Simulation summary

Crystal  System  Theory  Remark  Harmonic wavenumber of the highest-frequency mode [cm^-1]
aqueous species Ga(NH₃)₂(OH)(H₂O)₃²⁺  oct., spin mult. 1  B3LYP-D4/C-PCM with no outer waters  -  3821
[IrCl₅(H₂O)]²⁻ anion in water  oct., spin mult. 1  B3LYP-D4/C-PCM with no outer waters  -  3737
[MoCl(OH)₂(H₂O)₃](aq)  six-coordinate octahedral, total spin 3/2  B3LYP-D4/C-PCM with no outer waters  -  3811
[MoO₂(C₂H₄NO₂)(OH)(H₂O)](aq)  distorted octahedral, singlet, ligand bound by 1 O on N and 1 carbonyl O, protonated at amide N; ligand, in any protonation state: acetohydroxamate  B3LYP-D4/C-PCM with no outer waters  -  3829
aqueous [CrF(OH)(H2O)4]⁺  octahedral, quartet  B3LYP-D4/C-PCM with no outer waters  -  3815
[Co(C₆H₅O₇)(H₂O)₃](aq)  octahedral, singlet, ligand bound by 1 alcohol O and 2 carboxyl O, protonated at carboxyl O; ligand, in any protonation state: citrate  B3LYP-D4/C-PCM with no outer waters  -  3796
aqueous-phase C₉H₈NO⁺  singlet, protonated at phenolic O and ring N; ligand, in any protonation state: 8-hydroxyquinolinate  B3LYP-D4/C-PCM with no outer waters  -  3759
aqueous species Pt(C₅H₇O₂)(H₂O)₂⁺  square planar, singlet, ligand bound by 2 carbonyl O; ligand, in any protonation state: acetylacetonate  B3LYP-D4/C-PCM with no outer waters  -  3770
aqueous [YCl(OH)(H2O)6]⁺  dodecahedral, singlet  B3LYP-D4/C-PCM with no outer waters  -  3836
aqueous species Sr(H₂PO₄)(H₂O)₇⁺  square antiprismatic, singlet, ligand bound by 1 phosphoryl O, protonated at phosphoryl O ×2; ligand, in any protonation state: phosphate  B3LYP-D4/C-PCM with no outer waters  -  3850
[Cu(C₃H₆NO₃)(H₂O)₂](aq)  distorted seesaw, singlet, ligand bound by 1 alcohol OH and 1 amine N, protonated at coordinated alcohol O; ligand, in any protonation state: L-serinate  B3LYP-D4/C-PCM with no outer waters  a structure keeps a stray imaginary mode  3821
[Ir(OH)₆]3− in water  oct., spin mult. 1  B3LYP-D4/C-PCM with no outer waters  -  3766
[BOF₂(OH)]²⁻ anion in water  singlet tetrahedral complex  B3LYP-D4/C-PCM with no outer waters  -  3810
aqueous species TiF(H₂O)₅²⁺  octahedral coordination, spin doublet  B3LYP-D4/C-PCM with no outer waters  -  3818
aqueous [NbO(C2H4NO2)(OH)3]⁻  distorted octahedral, singlet, ligand bound by 1 amine N and 1 carboxyl O; ligand, in any protonation state: glycinate  B3LYP-D4/C-PCM with no outer waters  -  3812
[Mn(HO₂)₂(H₂O₂)(OH)(H₂O)₂](aq)  octahedral, quintet, ligand bound by 2 O and 1 OH, protonated at O ×3 and coordinated O; ligand, in any protonation state: peroxide  B3LYP-D4/C-PCM with no outer waters  -  3833